Within r²SCAN-L, AgScCdAl (space group Pmmm, No. 47) is found to have a DOS within ~0.4 eV of EF of 0.659 states/eV per atom.
Sn-site vanadium in IrSn₂ (space group Fm-3m, No. 225) (1 in 16) was studied in HSE06, where its DOS within ~0.4 eV of EF equals 0.329 states/eV per atom.
Within HSE06, a neutral V vacancy (next to 7 V and 1 Zn) in V7Zn (space group R-3m) (32-atom cell) is found to have a DOS within ~0.4 eV of EF of 0.803 states/eV per atom.
Within r2SCAN, neutral B on the Al site in Nb₄AlB (space group P4/mcc, No. 124) (24-atom cell) is found to have a DOS within ~0.4 eV of EF of 0.547 states/eV per atom.
Within r2SCAN, TiW₂ (space group I4/mmm, No. 139) is found to have a DOS within ~0.4 eV of EF of 0.951 states/eV per atom.
Sc8Pt4Cu2ZnCd (space group P2/m) was studied in HISS+SOC, where its DOS within ~0.4 eV of EF equals 0.418 states/eV per atom.
IrCo8Ni3 (space group P3m1) was studied in EV93, where its DOS within ~0.4 eV of EF equals 1.020 states/eV per atom, its spin polarisation near the Fermi level equals -58.83 % and its maximum atom-resolved spin moment equals 1.832 μ_B.
V substituting for Au in A15 Ta3Au (space group Pm-3n) (1 in 8) was studied in HSE06, where its DOS within ~0.4 eV of EF equals 0.773 states/eV per atom.
Within HSE06, Ti-site Ta (site 1 of 3) in Ti₅Ge (space group C2/m, No. 12) (1 in 30) is found to have a DOS within ~0.4 eV of EF of 0.681 states/eV per atom.
Cu-site Pt (site 2 of 3) in Y₆PdCu₅ (space group Cmmm, No. 65) (1 in 15) was studied in r2SCAN, where its DOS within ~0.4 eV of EF equals 0.620 states/eV per atom.
Within r2SCAN, a neutral vacant Sr site (site 1 of 2) in Sr₃TiCr₂O₉ (space group P3m1, No. 156) (45-atom cell) is found to have a DOS within ~0.4 eV of EF of 0.403 states/eV per atom, a M_tot per cell of 0.004 μ_B and a maximum atom-resolved spin moment of 1.626 μ_B.
Within r2SCAN, a neutral vacant Mg site in MgScAu₂ (space group Fm-3m, No. 225) (64-atom cell) is found to have a DOS within ~0.4 eV of EF of 0.505 states/eV per atom.